First-principles data

Y3MnAl3Sn2 (P-62m) was studied in optPBE-vdW, where its E_form equals -0.54 eV atom⁻¹.

Zr₂NbRh₂ (Immm, No. 71) was studied in r2SCAN meta-GGA, where its lowest optical-branch frequency at the BZ center (negative for an imaginary mode) equals 82.61 cm^-1.

ZrAu₃ (Pmmn, No. 59) was studied in M06-SX, where its calculated VBM–CBM gap equals 0.00 eV.

Within DFT (PBEsol), NbW₂Ge₂Si₄ (Fmm2, No. 42) (-1.5% [010] uniaxial strain) is found to have a cell volume per atom of 14.1 Å³/atom.